Compound, Theory, Remark, Migration energy of the In–vacancy pair on Rh sites along [001] [eV], Migration energy of the In–vacancy pair on Rh sites along [1-20] [eV], In interstitial(cy) migration barrier along [001] [eV], In interstitial(cy) migration barrier along [1-20] [eV]
In migration along the Σ5 (210)[001] symmetric tilt grain boundary in fcc Rh, GGA-PBEsol, the same calculation in r2SCAN missed its lab check, 2.00, 2.34, 1.67, 2.26